Relaxed structures from a DFT study of the aqueous cleavage of the Zr-O bond of Zr(OH)2F-OZr(OH)3 (a cluster model of ZrO2) by HCl; 3 further explicit waters, its parts already together

They can include metastable forms and fragments. Learned potentials proposed many of the starting structures.

An intermediate (1 Cl, 1 F, 12 H, 9 O and 2 Zr atoms, singlet), relaxed in B3LYP-D4 in a continuum of water:
25
pbc="F F F"
O 2.502 -1.274 1.966
Zr 0.973 -0.867 0.209
O 2.761 0.213 -0.852
O 0.929 0.986 1.148
O -0.334 -0.372 -1.202
Zr -2.065 0.558 -1.376
O -2.665 -0.616 0.514
O -1.182 2.044 0.109
F -3.065 -0.841 -2.384
Cl -4.231 1.82 -0.729
O -0.481 -1.739 1.367
O -1.691 1.765 -2.916
O 1.887 -2.478 -0.593
H 3.272 -1.848 1.82
H 2.698 1.169 -1.006
H 1.682 1.555 1.355
H -3.204 -0.203 1.206
H 3.116 -0.174 -1.669
H -0.34 1.722 0.586
H -0.375 -2.036 2.281
H -1.745 2.487 0.761
H -1.884 -1.079 0.962
H -2.189 2.45 -3.382
H 2.821 -2.704 -0.695
H 2.81 -0.538 2.519
